Computed values

At the GGA-PBE level, V2BAs (space group No. 166) shows a V/N of 12.6 Å³/atom. According to r²SCAN, URe2Si2 (space group No. 139) has a ΔHf of -0.41 eV per atom.